Within r2SCAN, H_i defect in amorphous In-Ga oxide, cation ratio In:Ga = 1:2 (N = 180 atoms, sample 8, E_F − E_CBM = 0, with respect to ½H2) (remark: a learned potential made the glass; not checked against measurements; includes a lasting rearrangement of the glass) is found to have an energy of formation at the most favourable site as a hydroxyl group with two neighbouring trapped electrons (charge -1) of 0.06 eV.
Within a collision-limit estimate on ωB97M(2)//PBE0-D3(BJ), the gas-phase reaction AsCl2(SH) → AsCl2 + SH (remark: not checked against measurements) is found to have an upper bound on log10(k∞/s⁻¹) at 200 °C of -9.9, an upper bound on log10(k∞/s⁻¹) at 300 °C of -5.2 and an upper bound on log10(k∞/s⁻¹) at 400 °C of -1.9.
the breaking of the Si-O bond in a cluster model of SiO2, Si(OSiH3)3-OH, on reaction with HF in the aqueous phase (3 additional explicit water molecules, 1 M etchant, associative mechanism) was studied in PBE0-D3(BJ)/SMD//B3LYP-D4 (remark: this method missed its lab check; the change with temperature is unreliable), where its log10 of the Eyring rate constant per bond (s⁻¹) at 80 °C and 1 M etchant equals 1.7.
Within r2SCAN+rVV10//rev-vdW-DF2, surface decomposition of AlHF* to AlH* + F* on the Al termination of RuAl(100) (remark: this method puts whole depositions too far uphill) is found to have a reaction energy for separately adsorbed reactants and products of 0.44 eV.